First-principles data

Within DFT-r2SCAN, monoclinic Gd₂O₂(SO₄) (C2/c) is found to have a ΔE_f of -2.90 eV per atom.
rhombohedral Ba₂ZrGeO₆ (R3̄m) was studied in DFT-r2SCAN, where its ΔE_f equals -3.03 eV per atom.
hexagonal praseodymium mononitride (P6₃/mmc) was studied in DFT-PBE, where its ΔE_f equals -1.19 eV per atom. When PrN (rock salt, Fm-3m) is measured, the formation enthalpy is -327 kJ/mol.
Within r2SCAN+U, tetragonal iron(III) oxide (P4₂/ncm) is found to have a ΔE_f of -1.47 eV per atom. In the lab, Fe2O3 (R-3c) shows a formation enthalpy of -1.708 eV/atom.